{"formula": "Zr4SnC2S", "sg": "#187", "xc": "DFT (r2SCAN)", "magnitude of CQ(S) [MHz]": 4.40, "highest-frequency S NQR line [MHz]": 2.20}
{"formula": "intermetallic TiVCrMn", "sg": "#99", "xc": "DFT (r2SCAN)", "plasma energy ħω_p [eV]": 4.34, "root-mean-square Fermi velocity [×10⁵ m/s]": 3.43, "resistivity–mean free path product (ρλ) [×10⁻¹⁶ Ω m²]": 9.88, "ωp,min [eV]": 3.63, "max. plasma freq. [eV]": 4.66, "electrical resistivity times electron mean free path (ρ·λ) for transport along the best axis [×10⁻¹⁶ Ω m²]": 8.37}
{"formula": "intermetallic Sc6Au5Sn", "sg": "#71", "xc": "DFT (r2SCAN)", "real part of the dielectric function at 633 nm": 0.25, "optical dielectric constant (imaginary part, 633 nm)": 10}
{"formula": "praseodymium rhodium germanide PrRh6Ge4", "sg": "#187", "xc": "DFT (r2SCAN)", "L* value": 77, "CIELAB a*": 2, "CIE b*": 0.00, "chroma (C*ab)": 2}
{"formula": "perovskite YTiO3", "xc": "r2SCAN+U", "mean combined spin moment of each Ti atom and the polarization it induces [μB]": 1}
{"formula": "yttrium copper antimonide Y2CuSb4", "sg": "#115", "xc": "r2SCAN+rVV10", "average Bader volume of Y [Å³]": 16.4, "average Bader volume of Cu [Å³]": 15.6, "average Bader volume of Sb [Å³]": 31.6}
{"formula": "potassium beryllium hydride KBe2H5", "sg": "#5", "xc": "r2SCAN shifted to the HSE06 gap", "refractive index at 589 nm approximately along c*": 1.64, "real part of the refractive index for E ∥ b at 589 nm": 1.66, "RI at 589 nm (vibration direction 6° from a)": 1.68}
{"formula": "VOBr", "sg": "#59", "xc": "r2SCAN+U+rVV10", "average Bader charge of V [e]": 1.86, "average Bader charge of O [e]": -1.28, "average Bader charge of Br [e]": -0.57}
{"formula": "lithium nickel fluoride Li5NiF8", "sg": "#65", "xc": "r2SCAN+U", "first-neighbor distance r(Ni–F) [Å]": 1.81, "first-neighbor distance r(Li–F) [Å]": 1.95}
{"formula": "NiPdTe3", "sg": "Pm", "xc": "DFT (r2SCAN)", "enthalpy of formation [eV per atom]": -0.2}
{"formula": "titanium vanadium aluminum carbide Ti4V2Al3C3", "sg": "#15", "xc": "DFT (r2SCAN)", "real part of the dielectric function at 633 nm": 5.9, "optical dielectric constant (imaginary part, 633 nm)": 17}
{"formula": "rubidium actinium platinum oxide RbAcPtO3", "sg": "#12", "xc": "DFT (r2SCAN)", "r2SCAN band gap before spin-orbit correction [eV]": 0.73}
{"formula": "bismuth iridium sulfide BiIrS", "sg": "#29", "xc": "DFT (r2SCAN)", "average Bader volume of Bi [Å³]": 21.7, "average Bader volume of Ir [Å³]": 19.3, "average Bader volume of S [Å³]": 18.3}
{"formula": "C2H5NS", "sg": "P21/c", "xc": "r2SCAN+rVV10", "C 2p electron count per atom (filled states)": 2.7, "DOS-weighted average of E − E_VBM over occupied C 2p states [eV]": -5.16, "H 1s electron count per atom (filled states)": 0.6, "DOS-weighted average of E − E_VBM over occupied H 1s states [eV]": -6.03, "N 2p electron count per atom (filled states)": 3.9, "DOS-weighted average of E − E_VBM over occupied N 2p states [eV]": -6.25}
{"formula": "manganese tin telluride MnSn3Te4", "sg": "#65", "case": "119Sn Mössbauer spectroscopy", "xc": "r2SCAN+rVV10", "average isomer shift relative to CaSnO3 or SnO2 [mm/s]": 3.51}
{"formula": "Cu2Br3Cl", "sg": "#12", "xc": "r2SCAN+rVV10 shifted to the HSE06 gap", "calculated onset–gap separation (E_onset − E_gap) [eV]": 0.61, "lowest photon energy with direct absorption coefficient α_dir ≥ 10 μm⁻¹ [eV]": 2.33, "α_dir(589 nm) [per μm]": 0.00, "ideal solar conversion efficiency of a 0.5 micron thick PV cell without phonon-assisted absorption [%]": 12.7}
{"formula": "sodium strontium neptunium bromide Na2SrNpBr8", "sg": "#10", "xc": "r2SCAN+rVV10", "first-neighbor distance r(Np–Br) [Å]": 2.76, "first-neighbor distance r(Na–Br) [Å]": 2.83, "first-neighbor distance r(Sr–Br) [Å]": 2.91}
{"formula": "BaCe2CoN4", "sg": "Cmcm", "xc": "DFT (r2SCAN)", "effective electron mass in the c direction [mₑ]": 6.1, "electron mass parallel to the a-axis [mₑ]": 18, "conduction-band effective mass along b [mₑ]": 18}
{"formula": "Zr5Ru4Ir", "sg": "P4/mmm", "xc": "DFT (r2SCAN)", "first-neighbor distance r(Zr–Ru) [Å]": 2.82, "first-neighbor distance r(Zr–Ir) [Å]": 2.83}
{"formula": "Y6CoIr", "sg": "Pmc21", "xc": "DFT (r2SCAN)", "absolute value of the spin moment μS at the Co site (SOC included) [μB]": 1.04}
{"formula": "intermetallic Sc5PdGa2", "sg": "#140", "xc": "DFT (r2SCAN)", "imaginary dielectric function ε2 (interband only) at 0.5 eV": 82, "imaginary dielectric function ε2 (interband only) at 0.75 eV": 55, "imaginary dielectric function ε2 (interband only) at 1 eV": 39, "imaginary dielectric function ε2 (interband only) at 1.25 eV": 32, "imaginary dielectric function ε2 (interband only) at 1.5 eV": 25, "imaginary dielectric function ε2 (interband only) at 2 eV": 13}
{"formula": "cesium lead uranium oxide Cs4PbU3O12", "sg": "#229", "xc": "hybrid DFT (HSE06)", "calculated band gap [eV]": 3.7}
{"formula": "C12H16BrFN2Pd", "sg": "#2", "xc": "r2SCAN+rVV10", "E_hull [meV/atom]": 213, "cohesive energy of the solid [eV per atom]": 4.58, "density ρ [g/cm^3]": 1.96}
{"formula": "SrHgSn", "sg": "P63mc", "xc": "DFT (r2SCAN)", "volume-specific absorption cross-section σ_abs/V of a small sphere in H₂O (400–700 nm) [μm²/μm³]": 15, "volume-specific absorption cross-section σ_abs/V of a small sphere in H₂O (700–1350 nm) [μm²/μm³]": 2.2}